Ge3 S4 Sr1 (space group Pm) by DFT (r2SCAN) (remark: signs depend on the cell's orientation) -> piezoelectric tensor component e11 -0.19 C/m2, piezoelectric tensor component e12 -0.35 C/m2, piezoelectric tensor component e13 -0.41 C/m2, piezoelectric tensor component e15 -0.10 C/m2, piezoelectric tensor component e24 0.10 C/m2, piezoelectric tensor component e26 -0.25 C/m2